formula & case & theory & remark & shortest C–Si bond length [angstrom] & d_max(C–Si) [angstrom] & distance from C to the bonded C atom of the adsorbate [angstrom] \\
\hline
bare 4H-SiC(11-20) & surface C atom (bonded to 3 Si, and to C of the adsorbate; level with the adsorbate-free surface's top heavy atom) beside reacted acetic acid (split into C2H3O2 (on C and Si) and H (on C)), coverage 0.93 per nm² & r2SCAN+rVV10 & other products may be lower & 1.85 & 1.98 & 1.60 \\